First-principles data

r²SCAN+rVV10 run on BaCaHgP2 in Cmc21 finished: electron DOS effective mass = 0.23 m₀, conduction-band effective DOS at 300 K = 2.8e+18 cm⁻³, energy of the next conduction band above the lowest one = 0.31 eV, hole effective mass = 0.34 m₀, m*_DOS,h = 0.42 m₀, effective density of states in the valence band at 300 K = 6.7e+18 cm⁻³
r²SCAN+rVV10 run on KCuS in Pnma finished: electron effective mass along [010] = 0.24 m₀, electron effective mass along c = 1.0 m₀, m_e* along a = 1.5 m₀
DFT-r2SCAN run on Sr2AmVO6 in Fm-3m finished: theoretical electronic band gap = 0.00 eV
r²SCAN+U+rVV10 run on W2OF8 in P1 finished: B_0 = 27 GPa
DFT-r2SCAN run on Sr2AgAu3Al4 in P-4m2 finished: formation energy per atom = -0.60 eV/atom
r²SCAN+rVV10 run on C3H9N3O3 in P-1 finished: electron DOS effective mass = 7.0 m₀, conduction-band effective DOS at 300 K = 4.6e+20 cm⁻³, energy of the next conduction band above the lowest one = 0.01 eV, hole effective mass = 17 m₀, m*_DOS,h = 19 m₀, effective density of states in the valence band at 300 K = 2e+21 cm⁻³
DFT-r2SCAN run on Ca2La2MgTi3O12 in P1 finished: mean atoms-in-molecules (AIM) charge on Ca = 1.61 e, mean atoms-in-molecules (AIM) charge on La = 2.15 e, mean atoms-in-molecules (AIM) charge on Mg = 1.75 e, mean atoms-in-molecules (AIM) charge on Ti = 2.32 e, mean atoms-in-molecules (AIM) charge on O = -1.35 e
DFT-r2SCAN run on SrLaCu2As2 in P-3m1 finished: formation energy per atom = -1.01 eV/atom
DFT-r2SCAN run on Y2CoRuZn in Imm2 finished: formation energy per atom = -0.28 eV/atom
DFT-r2SCAN run on AgZn6Ga12 in R-3 finished: V/N = 17.6 Å³/atom
DFT-r2SCAN run on In7Sn5 in Pmm2 finished: Sn 5p orbital occupancy per atom = 2.3, normalized first moment of the occupied Sn 5p projected density of states about E_F = -3.20 eV
DFT-r2SCAN run on Y3Au2Al3 in P-62m finished: width of the energy range where the principal components of Re ε differ in sign = 0.00 eV, average interband dielectric loss factor ε″ over the 800–2500 nm band = 44
DFT-r2SCAN run on Fe4NiIrSi2 in P-4m2 finished: d ln M/d ln V = 0.56, bulk modulus −V(∂P/∂V) = 225 GPa
DFT-HSE06 run on RbNa2UCl6 in R3 finished: theoretical electronic band gap = 3.21 eV
DFT-r2SCAN run on YTaN2 in P63/mmc finished: imaginary part of the interband dielectric function at 0.5 eV = 0.00, imaginary part of the interband dielectric function at 0.75 eV = 0.66, imaginary part of the interband dielectric function at 1 eV = 2.1, imaginary part of the interband dielectric function at 1.25 eV = 8.3, imaginary part of the interband dielectric function at 1.5 eV = 17, imaginary part of the interband dielectric function at 2 eV = 19
DFT-r2SCAN run on MnRhIr2 in P4/mmm finished: absolute value of the spin moment μ_S at the Mn site (SOC included) = 3.52 μ_B
r²SCAN+rVV10 run on Cs4I3Br in Cmmm finished: theoretical electronic band gap = 4.41 eV
DFT-r2SCAN run on B19 VPt in Pmma finished: absolute value of the spin moment μ_S at the V site (SOC included) = 1.37 μ_B
r²SCAN+rVV10 run on Zr3SbSe8 in R-3m finished: CIE L* = 67, CIE a* = 2, color parameter b* = 3, chroma C* = 4
DFT-r2SCAN run on Sc6Al2ON in Fm-3m finished: minimum Sc–N interatomic distance = 2.18 Å, minimum Sc–O interatomic distance = 2.21 Å, minimum Sc–Al interatomic distance = 3.10 Å
DFT-r2SCAN run on Au2PdGa in Fmmm finished: imaginary part of the interband dielectric function at 3 eV = 10, imaginary part of the interband dielectric function at 5 eV = 6.6
DFT-r2SCAN run on NiIr in C2/m finished: maximum spin moment within an atomic sphere = 0.60 μ_B
DFT-r2SCAN run on YMnCuGe2 in I-4m2 finished: magnetic moment on the yttrium atom = 0.03 μ_B, magnetic moment on the manganese atom = 3.52 μ_B, magnetic moment on the copper atom = 0.03 μ_B, magnetic moment on the germanium atom = -0.05 μ_B
DFT-r2SCAN run on Sc4Co4Ge7 in I4/mmm finished: formation energy per atom = -0.56 eV/atom
DFT-r2SCAN run on Pd9InAl2 in P4/mmm finished: CIE L* = 85, CIE a* = -3, color parameter b* = 3, chroma C* = 5
DFT-r2SCAN run on Sr3Ag2Sn3 in Cmcm finished: V/N = 29.2 Å³/atom
DFT-r2SCAN run on HfPd6Al in P4/mmm finished: V/N = 15.2 Å³/atom
DFT-r2SCAN run on Ni5ZnSe in P4/mmm finished: ε_1 at 633 nm = -13, imaginary dielectric function ε_2(633 nm) = 21
DFT-r2SCAN run on Ti4PdZn3 in Pmma finished: minimum Ti–Zn interatomic distance = 2.76 Å, minimum Pd–Zn interatomic distance = 2.77 Å
DFT-r2SCAN run on In5Sb in Amm2 finished: V_zz(Sb) = 5.78 ×10²¹ V/m², antimony electric field gradient (EFG) asymmetry parameter = 0.34, modulus of the antimony nuclear quadrupole coupling e²Qq/h = 75.9 MHz, highest-frequency Sb NQR line = 22.3 MHz
DFT-HSE06 run on K2CrRh2S6 in C2/m finished: theoretical single-spin-channel band gap = 2.76 eV
DFT-r2SCAN run on MoRu2 in P63/mmc finished: unscreened free-carrier plasma energy ħω_p = 4.01 eV, minimum unscreened plasma energy over polarizations = 3.88 eV, lowest plasmon frequency = 10.59 eV, plasmonic figure of merit −ε′/ε″ at 633 nm = 0.24, solar absorptance of an opaque sample = 28 %, luminous transmittance T_lum for a 10 nm thin film = 8 %